HSE06 predicts that the (010) facet of Cu2ZnGeSe2S2 (Fmm2) (top layer ZnGeS2, then Cu2Se2, from the bulk band edges) has an ionization energy of 5.67 eV.
HSE06 predicts that the (10-10) facet of ordered Cd0.5Zn0.5Te (P3m1) (top layer CdTe, then ZnTe, from the bulk band edges) has an ionization energy of 5.52 eV.